Computed values

Within PBE, Al₂PSb [Pmn2₁, no. 31] is found to have an ω_max(Γ) of the simulation cell of 405.2 cm⁻¹.
3C-CSi was studied in r²SCAN, where its ω_max(Γ) of the simulation cell equals 832.9 cm⁻¹.
Within SevenNet-l3i5 (machine-learned potential), Ga2GeSiO7 [Cm] is found to have an ω_max(Γ) of the simulation cell of 1008 cm⁻¹.
Within PBE, Al₃GaSb₄ [P4̄3m, no. 215] is found to have an ω_max(Γ) of the simulation cell of 319.2 cm⁻¹ and an excess enthalpy over a mechanical mixture of F4̄3m GaSb and F4̄3m AlSb of 2.577 meV atom⁻¹.